DFT results

At the PBEsol on HSE06 geometries level, the Mg–vacancy pair in cubic diamond (C) (charge +1, spin 3/2, about C2h symmetry, nucleus: C with 4 C at 1.53 to 1.54 Å, 2.41 Å from the atom with the most spin, mean of 4 alike) (remark: a state with opposed spins is lower; the ground state is unsure; not a gapped ground state in this method) shows an isotropic ¹³C hyperfine coupling a of 7.47 MHz, an axial ¹³C hyperfine coupling b (A∥ = a + 2b) of 1.72 MHz and a net spin on the atom (in its Voronoi cell) of 0.036 electrons.

According to r2SCAN on HSE06 geometries, S on C's site in 4H-SiC (P63mc) (4H polytype, charge +1, spin 1/2, on the hexagonal site of C, about Cs symmetry, nucleus: C with 4 Si at 1.88 to 1.90 Å, 4.46 Å from the atom with the most spin, mean of 3 alike) (remark: in a test radical the isotropic part was over 25% off the all-electron value) has an isotropic ¹³C hyperfine coupling a of 23.3 MHz and an axial ¹³C hyperfine coupling b (A∥ = a + 2b) of 0.94 MHz.

According to r2SCAN on HSE06 geometries, interstitial H neighboring B-site C in h-BN (at the measured lattice, charge +1, spin 1/2, about C3v symmetry, nucleus: C with 1 H at 1.20 Å and 3 N at 1.43 Å, part of the defect, 1.2 Å from the atom with the most spin) (remark: this charge is never the stable one; in a test radical the isotropic part was over 25% off the all-electron value) has an isotropic ¹³C hyperfine coupling a of 3.25 MHz and an axial ¹³C hyperfine coupling b (A∥ = a + 2b) of 13.8 MHz.

At the DD-PBE0 on HSE06 geometries level, O-site F neighboring O-site C in ordered Hf0.5Zr0.5O2 (Pc) (polar orthorhombic phase, Hf and Zr in alternate (001) planes, charge 0, spin 1/2, on the O site with 1 Hf and 2 Zr at a mean 2.11 Å and the O site with 2 Hf and 2 Zr at a mean 2.19 Å, about C1 symmetry, nucleus: C with 2 Hf at 2.15 to 2.26 Å and 2 Zr at 2.20 to 2.22 Å, part of the defect and with the most spin) (remark: this charge is never the stable one) shows an isotropic ¹³C hyperfine coupling a of 27.9 MHz, an axial ¹³C hyperfine coupling b (A∥ = a + 2b) of 57.7 MHz and a net spin on the atom (in its Voronoi cell) of 0.670 electrons.